Simulation summary

Formula	Case	Method	Remark	Result
substrate-free HfO2 film 2 cation layers thick, cut parallel to the (-111) plane of the monoclinic P21/c crystal	clean surface	r²SCAN+rVV10	not checked against measurements; the k-mesh can miss a band edge	ionisation energy (mean of both faces) 6.78 eV; electron affinity (mean of both faces) 2.37 eV; calculated band gap (counting any surface states) 4.41 eV
isolated slab with 4 metal-atom layers built from bulk P42/nmc Hf0.5Zr0.5O2 in the (001) orientation	indices in the a, b, c = 3.6, 3.6, 5.2 Å setting, Hf/Zr alternating plane by plane, adsorbate-free	HSE06 on r²SCAN+rVV10 geometries	this method missed its lab check; it may have no barrier to the lower form; only metastable; the k-mesh can miss a band edge	ionisation energy (from the bulk band edge, mean of both faces) 8.81 eV
slab model of the orthorhombic Pbcn ZrO2 (100) surface (free-standing, 6 cation layers)	Miller indices based on a 5.0 × 5.6 × 5.2 Å unit cell, relaxed in-plane lattice constants, areas taken before relaxation, unpassivated	one-shot HSE06 on r²SCAN+rVV10 orbitals and geometries	not checked against measurements; the Pbcn crystal isn't quite a minimum; the film left that phase as it relaxed, and what it became depends on the search; the k-mesh can miss a band edge	ionisation energy (face with the higher vacuum level) 8.34 eV; ionisation energy (face with the lower vacuum level) 8.08 eV; electron affinity (face with the higher vacuum level) 3.33 eV; electron affinity (face with the lower vacuum level) 3.07 eV; calculated band gap (counting any surface states) 5.01 eV